[r2SCAN] Ta₅Cu₄Ge₄ (#87): formation energy = -0.28 eV per atom
[r²SCAN+rVV10] C14H8BrFe2NO6S2 (P-1): formation energy = -0.31 eV per atom
[r2SCAN] Sc₃TaPt₁₂ (#123): formation energy = -1.05 eV per atom
[r2SCAN] Y₅Co₂B₆ (#166): formation energy = -0.52 eV per atom
[r2SCAN] Y₃IrPd₂Sn₃ (#189): formation energy = -0.98 eV per atom
[r2SCAN] Ni3Pt7 (P-1): formation energy = -0.08 eV per atom [measured: Pt0.7Ni0.3 (alloy, Fm-3m): formation enthalpy = -7.238 kJ/mol (298 K, solid solution, from solid Pt and Ni)]
[r²SCAN+rVV10] Sr₃In₂Cl₈ (#12): formation energy = -2.23 eV per atom
[r2SCAN] Ca₂Ni₂Si (#71): formation energy = -0.42 eV per atom
[r²SCAN+rVV10] BaTiTe₃ (#20): formation energy = -1.29 eV per atom
[r2SCAN] CaYRhPt (#216): formation energy = -0.86 eV per atom
[r2SCAN] NbSi (#198): formation energy = -0.47 eV per atom
[r2SCAN] Cr₃MnNi₁₂ (#123): formation energy = -0.03 eV per atom